the gas-phase dissociation InMe2Cl → InMe2 + Cl was studied in PBE0-D3(BJ)//ωB97X-D3(BJ) (remark: not checked against measurements), where its dissociation energy at 0 K equals 4.28 eV. the gas-phase dissociation AsH2(OEt) → AsH(OEt) + H was studied in r2SCAN-D4//ωB97X-D3(BJ) (remark: not checked against measurements), where its dissociation energy at 0 K equals 2.89 eV. Within r2SCAN-D4//ωB97X-D3(BJ), the gas-phase dissociation MoO2FCl → MoO2Cl + F (remark: not checked against measurements) is found to have a dissociation energy at 0 K of 5.74 eV. the gas-phase dissociation GaMe2(SMe) → GaMe(SMe) + CH3 was studied in r2SCAN-D4//ωB97X-D3(BJ) (remark: not checked against measurements), where its dissociation energy at 0 K equals 2.92 eV. the gas-phase dissociation Ru(C6H6)(chd) → Ru(chd) + C6H6 (chd: 1,3-cyclohexadiene) was studied in PBE0-D3(BJ)//ωB97X-D3(BJ) (remark: not checked against measurements), where its dissociation energy at 0 K equals 3.04 eV. Within ωB97M-V//ωB97X-D3(BJ), the gas-phase dissociation SiMe2(NHMe) → SiMe(NHMe) + CH3 (remark: not checked against measurements) is found to have a dissociation energy at 0 K of 1.91 eV. Within r2SCAN-D4//ωB97X-D3(BJ), the gas-phase dissociation SbHCl → SbCl + H (remark: not checked against measurements) is found to have a dissociation energy at 0 K of 2.49 eV. Within B2GP-PLYP-D3(BJ)//ωB97X-D3(BJ), the reaction Mg(O₂CH)(g) → Mg(g) + O₂CH(g) (remark: not checked against measurements) is found to have a dissociation energy at 0 K of 3.88 eV. the splitting of a free SnHF molecule into neutral SnF and H fragments was studied in r2SCAN-D4//ωB97X-D3(BJ) (remark: not checked against measurements), where its dissociation energy at 0 K equals 2.49 eV. the splitting of a free InH₂(AsH₃) molecule into neutral InH(AsH₃) and H fragments was studied in PBE0-D3(BJ)//ωB97X-D3(BJ) (remark: not checked against measurements), where its dissociation energy at 0 K equals 1.52 eV. Within ωB97M-V//ωB97X-D3(BJ), the gas-phase dissociation Al(MeCp) → Al + MeCp (remark: not checked against measurements) is found to have a dissociation energy at 0 K of 4.01 eV. the gas-phase dissociation SnCl3(OSiH3) → SnCl2(OSiH3) + Cl was studied in r2SCAN-D4//ωB97X-D3(BJ) (remark: not checked against measurements), where its dissociation energy at 0 K equals 3.51 eV. Within PBE0-D3(BJ)//ωB97X-D3(BJ), the gas-phase dissociation Si(vinyl)Cl3 → Si(vinyl)Cl2 + Cl (remark: not checked against measurements) is found to have a dissociation energy at 0 K of 4.62 eV. Within PBE0-D3(BJ)//ωB97X-D3(BJ), the gas-phase dissociation GaMe2(iBu) → GaMe(iBu) + CH3 (remark: not checked against measurements) is found to have a dissociation energy at 0 K of 3.11 eV. the splitting of a free GaF(OH) molecule into neutral Ga(OH) and F fragments was studied in PBE0-D3(BJ)//ωB97X-D3(BJ) (remark: not checked against measurements), where its dissociation energy at 0 K equals 3.18 eV. Within PBE0-D3(BJ)//ωB97X-D3(BJ), the gas-phase dissociation Mo(EtCp)(CO)2 → Mo(EtCp)(CO) + CO (remark: not checked against measurements) is found to have a dissociation energy at 0 K of 2.21 eV. the gas-phase dissociation MnCp2 → MnCp + Cp was studied in PBE0-D3(BJ)//ωB97X-D3(BJ) (remark: not checked against measurements; a ground state's spin is unsure), where its dissociation energy at 0 K equals 2.50 eV. the splitting of a free MoSCl₃ molecule into neutral MoSCl₂ and Cl fragments was studied in r2SCAN-D4//ωB97X-D3(BJ) (remark: not checked against measurements), where its dissociation energy at 0 K equals 3.59 eV. the gas-phase dissociation ZrCl(OEt) → ZrCl + OEt was studied in ωB97M-V//ωB97X-D3(BJ) (remark: not checked against measurements; a ground state's spin is unsure; a structure keeps a stray imaginary mode), where its dissociation energy at 0 K equals 5.16 eV. Within CCSD(T)//ωB97X-D3(BJ), the gas-phase dissociation TeH(NEtMe) → Te(NEtMe) + H (remark: not checked against measurements) is found to have a dissociation energy at 0 K of 2.53 eV. Within CCSD(T)//ωB97X-D3(BJ), the splitting of a free AlFBr molecule into neutral AlF and Br fragments (remark: not checked against measurements) is found to have a dissociation energy at 0 K of 2.16 eV. Within r2SCAN-D4//ωB97X-D3(BJ), bond scission in a free W(CO)₅(OH₂) molecule to form W(CO)₅ and H₂O (remark: not checked against measurements) is found to have a dissociation energy at 0 K of 0.96 eV. Within PBE0-D3(BJ)//ωB97X-D3(BJ), the gas-phase dissociation Ta(NEtMe)2 → Ta(NEtMe) + NEtMe (remark: not checked against measurements) is found to have a dissociation energy at 0 K of 3.89 eV. the splitting of a free ZnFCl molecule into neutral ZnCl and F fragments was studied in B2GP-PLYP-D3(BJ)//ωB97X-D3(BJ) (remark: not checked against measurements), where its dissociation energy at 0 K equals 5.12 eV.